First-principles data

At the PBE+D3 level, the (11-20) surface of Zn3S2Se in P3m1 (5.8 Å film) shows a surface energy σ of 0.65 J m-2.